DFT results

| compound | symmetry | functional | result |
|---|---|---|---|
| HfNiCuAl | F$\bar{4}$3m | r²SCAN | Im ε$_{inter}$ at ħω = 3 eV 14; Im ε$_{inter}$ at ħω = 5 eV 13 |
| Ta$_{2}$Mo | Cmcm | r²SCAN | Im ε$_{inter}$ at ħω = 0.5 eV 93; Im ε$_{inter}$ at ħω = 0.75 eV 45; Im ε$_{inter}$ at ħω = 1 eV 35; Im ε$_{inter}$ at ħω = 1.25 eV 23; Im ε$_{inter}$ at ħω = 1.5 eV 23; Im ε$_{inter}$ at ħω = 2 eV 21 |
| Ca3Mg4Zn4 | Immm | r²SCAN | Im ε$_{inter}$ at ħω = 3 eV 4.3; Im ε$_{inter}$ at ħω = 5 eV 3.4 |
| Y$_{3}$Co$_{3}$Si$_{7}$ | Amm2 | r²SCAN | Im ε$_{inter}$ at ħω = 0.5 eV 57; Im ε$_{inter}$ at ħω = 0.75 eV 39; Im ε$_{inter}$ at ħω = 1 eV 31; Im ε$_{inter}$ at ħω = 1.25 eV 26; Im ε$_{inter}$ at ħω = 1.5 eV 24; Im ε$_{inter}$ at ħω = 2 eV 19 |